Crystal	System	Theory	Remark	Initial-state chemical shift of the Zn 1s binding energy from its mean in the defect-free film [eV]	Initial-state Zn 1s core-level shift (CLS) from the same atom's binding energy in the pristine structure [eV]
InGaZnO$_{4}$ in the amorphous state	Zn atom (with a share of the trapped electrons; neighbours O at 1.91 and 1.93 Å; nearest metal In at 2.62 Å; 4.95 Å from the defect) at interstitial H (charge -1; as a hydroxyl; nearest metals In at 2.6 Å, Zn at 2.6 Å, Ga at 2.7 Å, Ga at 2.8 Å and In at 3.0 Å)	DFT-r2SCAN	not checked against measurements; a learned potential made the glass; metals trap two of the electrons, and in HSE06 such forms are almost never as stable as charge +1; includes a lasting rearrangement of the glass; without the cell's charged background, about 0.2 eV higher per unit of positive charge; with the core hole its sign may differ	0.79	0.84
amorphous oxide with a metal composition of In:Ga:Zn = 1:2:1	Zn atom (bonded to 4 O and 1 H; to 5 O without the defect; 1.92 Å from the defect) at an O vacancy holding one H (charge -1; as H on metal; the missing O was bonded to 1 In and 2 Ga; nearest metals In at 1.6 Å, Ga at 1.7 Å, Ga at 2.0 Å, Zn at 3.4 Å and In at 3.8 Å)	DFT-r2SCAN	not checked against measurements; a learned potential made the glass; metals trap two of the electrons, and in HSE06 such forms are almost never as stable as charge +1; without the cell's charged background, about 0.2 eV higher per unit of positive charge; with the core hole its sign may differ	0.25	0.12
amorphous oxide with a metal composition of In:Ga:Zn = 1:1:2	Zn atom (bonded to 5 O; 2.82 Å from the defect) at interstitial H (charge -1; as a hydroxyl; nearest metals Zn at 2.3 Å, In at 2.5 Å, In at 2.8 Å, Zn at 2.8 Å and Ga at 3.1 Å)	DFT-r2SCAN	not checked against measurements; a learned potential made the glass; it may ionize in a larger cell; metals trap two of the electrons, and in HSE06 such forms are almost never as stable as charge +1; includes a lasting rearrangement of the glass; without the cell's charged background, about 0.2 eV higher per unit of positive charge; with the core hole its sign may differ	-0.19	0.39
amorphous oxide with a metal composition of In:Ga:Zn = 3:1:2	Zn atom (bonded to 4 O; 2.60 Å from the defect) at an O vacancy holding one H (charge +1; as H on metal; the missing O was bonded to 2 In and 2 Zn; nearest metals Zn at 1.8 Å, In at 2.1 Å, In at 2.5 Å, Zn at 2.6 Å and In at 3.1 Å)	DFT-r2SCAN	not checked against measurements; a learned potential made the glass; without the cell's charged background, about 0.2 eV higher per unit of positive charge; with the core hole its sign may differ	0.44	0.21
amorphous oxide with a metal composition of In:Ga:Zn = 1:3:6	Zn atom (bonded to 5 O; 3.47 Å from the defect) at interstitial H (charge -1; as H on metal; nearest metals Zn at 1.7 Å, Zn at 1.7 Å, Ga at 2.6 Å, Zn at 2.7 Å and Ga at 3.0 Å)	DFT-r2SCAN	not checked against measurements; a learned potential made the glass; usually not the lowest form at this charge; without the cell's charged background, about 0.2 eV higher per unit of positive charge; with the core hole its sign may differ	-0.02	0.03
amorphous Ga-Zn-O with Ga:Zn = 1:2	Zn atom (bonded to 4 O; 3.57 Å from the defect) at interstitial H (charge -1; as H on metal; nearest metals Zn at 1.6 Å, Zn at 1.7 Å, Zn at 2.9 Å, Ga at 3.0 Å and Zn at 3.2 Å)	DFT-r2SCAN	not checked against measurements; a learned potential made the glass; usually not the lowest form at this charge; without the cell's charged background, about 0.2 eV higher per unit of positive charge; with the core hole its sign may differ	0.10	0.06
amorphous oxide with a metal composition of In:Ga:Zn = 1:1:4	Zn atom (neighbours O at 1.88, 1.89 and 1.97 Å; nearest metal Zn at 2.95 Å; 2.38 Å from the defect) at an O vacancy (charge +2; the missing O was bonded to 1 In and 3 Zn; nearest metals In at 2.0 Å, Zn at 2.4 Å, Zn at 2.4 Å, Zn at 2.5 Å and Zn at 3.1 Å)	DFT-r2SCAN	not checked against measurements; a learned potential made the glass; without the cell's charged background, about 0.2 eV higher per unit of positive charge; with the core hole its sign may differ	1.34	1.24
amorphous oxide with a metal composition of In:Ga:Zn = 2:1:2	Zn atom (bonded to 4 O; 3.91 Å from the defect) at an O vacancy (charge 0; the missing O was bonded to 1 In and 3 Zn; nearest metals Zn at 1.5 Å, Zn at 1.6 Å, In at 2.0 Å, Zn at 3.1 Å and Ga at 3.6 Å)	DFT-r2SCAN	not checked against measurements; a learned potential made the glass; with the core hole its sign may differ	0.22	-0.27
amorphous oxide with a metal composition of In:Ga:Zn = 5:1:6	Zn atom (bonded to 4 O; 3.64 Å from the defect) at an O vacancy holding one H (charge +1; as H on metal; the missing O was bonded to 1 In, 1 Ga and 1 Zn; nearest metals Ga at 1.8 Å, Zn at 2.0 Å, In at 2.5 Å, Zn at 3.3 Å and In at 3.8 Å)	DFT-r2SCAN	not checked against measurements; a learned potential made the glass; without the cell's charged background, about 0.2 eV higher per unit of positive charge; with the core hole its sign may differ	0.09	-0.06
amorphous In-Zn-O with In:Zn = 1:1	Zn atom (bonded to 4 O; 3.48 Å from the defect) at an O vacancy holding one H (charge -1; as H on metal; the missing O was bonded to 2 In and 1 Zn; nearest metals In at 1.6 Å, In at 1.8 Å, Zn at 2.3 Å, In at 3.2 Å and In at 3.3 Å)	DFT-r2SCAN	not checked against measurements; a learned potential made the glass; the structure isn't a minimum in HSE06; it may ionize in a larger cell; metals trap two of the electrons, and in HSE06 such forms are almost never as stable as charge +1; without the cell's charged background, about 0.2 eV higher per unit of positive charge; with the core hole its sign may differ	-0.03	-0.20
amorphous In-Zn-O with In:Zn = 1:3	Zn atom (bonded to 4 O; 3.63 Å from the defect) at an O vacancy (charge +2; the missing O was bonded to 2 In and 2 Zn; nearest metals In at 1.6 Å, Zn at 2.8 Å, In at 2.8 Å, Zn at 3.2 Å and Zn at 3.2 Å)	DFT-r2SCAN	not checked against measurements; a learned potential made the glass; includes a lasting rearrangement of the glass; without the cell's charged background, about 0.2 eV higher per unit of positive charge; with the core hole its sign may differ	0.70	0.27
amorphous Ga-Zn-O with Ga:Zn = 1:5	Zn atom (bonded to 4 O; 3.33 Å from the defect) at interstitial H (charge -1; as H on metal; nearest metals Zn at 1.7 Å, Zn at 1.8 Å, Zn at 2.6 Å, Zn at 3.3 Å and Zn at 3.3 Å)	DFT-r2SCAN	not checked against measurements; a learned potential made the glass; usually not the lowest form at this charge; without the cell's charged background, about 0.2 eV higher per unit of positive charge; with the core hole its sign may differ	0.07	0.01
amorphous In-Zn-O with In:Zn = 1:5	Zn atom (bonded to 4 O; 3.61 Å from the defect) at an O vacancy (charge +2; the missing O was bonded to 2 In and 2 Zn; nearest metals In at 1.8 Å, Zn at 2.2 Å, Zn at 2.5 Å, In at 2.9 Å and Zn at 3.2 Å)	DFT-r2SCAN	not checked against measurements; a learned potential made the glass; without the cell's charged background, about 0.2 eV higher per unit of positive charge; with the core hole its sign may differ	-0.12	0.14
amorphous oxide with a metal composition of In:Ga:Zn = 10:1:1	Zn atom (bonded to 5 O; 3.48 Å from the defect) at an O vacancy holding one H (charge +1; as H on metal; the missing O was bonded to 4 In; nearest metals In at 2.0 Å, In at 2.3 Å, In at 2.6 Å, In at 2.7 Å and Ga at 3.4 Å)	DFT-r2SCAN	not checked against measurements; a learned potential made the glass; without the cell's charged background, about 0.2 eV higher per unit of positive charge; with the core hole its sign may differ	-0.41	0.09
amorphous In-Zn-O with In:Zn = 1:2	Zn atom (bonded to 4 O; 2.55 Å from the defect) at interstitial H (charge +1; as a hydroxyl; nearest metals Zn at 2.4 Å, Zn at 2.6 Å, Zn at 2.6 Å, In at 2.7 Å and In at 2.8 Å)	DFT-r2SCAN	not checked against measurements; a learned potential made the glass; without the cell's charged background, about 0.2 eV higher per unit of positive charge; with the core hole its sign may differ	-0.01	0.19
amorphous oxide with a metal composition of In:Ga:Zn = 1:3:2	Zn atom (neighbours O at 1.92, 1.95, 1.98 and 2.01 Å; nearest metal Ga at 3.01 Å; 3.26 Å from the defect) at an O vacancy (charge +2; the missing O was bonded to 1 In, 1 Ga and 1 Zn; nearest metals Zn at 2.4 Å, In at 2.5 Å, Ga at 2.8 Å, Zn at 3.1 Å and Zn at 3.3 Å)	DFT-r2SCAN	not checked against measurements; a learned potential made the glass; without the cell's charged background, about 0.2 eV higher per unit of positive charge; with the core hole its sign may differ	-0.49	-0.38
amorphous oxide with a metal composition of In:Ga:Zn = 4:2:3	Zn atom (bonded to 4 O; 2.61 Å from the defect) at interstitial H (charge -1; as a hydroxyl; nearest metals Ga at 2.4 Å, Zn at 2.6 Å, Zn at 2.8 Å, In at 2.9 Å and Ga at 3.0 Å)	DFT-r2SCAN	not checked against measurements; a learned potential made the glass; metals trap two of the electrons, and in HSE06 such forms are almost never as stable as charge +1; without the cell's charged background, about 0.2 eV higher per unit of positive charge; with the core hole its sign may differ	0.42	0.47
amorphous oxide with a metal composition of In:Ga:Zn = 1:4:1	Zn atom (bonded to 4 O; to 5 O without the defect; 3.24 Å from the defect) at interstitial H (charge -1; as H on metal; nearest metals Ga at 1.6 Å, Ga at 2.9 Å, Ga at 3.1 Å, In at 3.2 Å and In at 3.2 Å)	DFT-r2SCAN	not checked against measurements; a learned potential made the glass; usually not the lowest form at this charge; includes a lasting rearrangement of the glass; without the cell's charged background, about 0.2 eV higher per unit of positive charge; with the core hole its sign may differ	0.12	0.05
amorphous oxide with a metal composition of In:Ga:Zn = 3:1:1	Zn atom (bonded to 4 O; 2.68 Å from the defect) at interstitial H (charge +1; as a hydroxyl; nearest metals In at 2.6 Å, Zn at 2.7 Å, In at 2.7 Å, Ga at 2.7 Å and In at 2.8 Å)	DFT-r2SCAN	not checked against measurements; a learned potential made the glass; without the cell's charged background, about 0.2 eV higher per unit of positive charge; with the core hole its sign may differ	-0.02	0.13